Simulation summary

Task: estimate the GGA-PBEsol result for ScAlN2 [P3m1].
Answer: V/N 12.3 Å^3/atom